tetragonal Mg$_6$SnAl [No. 123] by mBEEF (remark: doubtful: the k-mesh, or the interpolation on it, may be too coarse) → N(E) within ~0.2 eV of E$_F$ 0.411 states/eV per atom
rhombohedral Co$_3$Ag$_3$O$_4$ [No. 166] by PBEsol+SOC (remark: not the ground state) → magnetic moment per atom 0.76 Bohr magnetons per atom